Calculated properties

Calculations on AuSeCl7 in P21/c with r²SCAN+rVV10 yield a formation energy of -0.51 eV/atom.